DFT results

r2SCAN+U predicts that MnO4Sc2 (Fd-3m, No. 227) has a cell volume per atom of 12.3 Å^3/atom.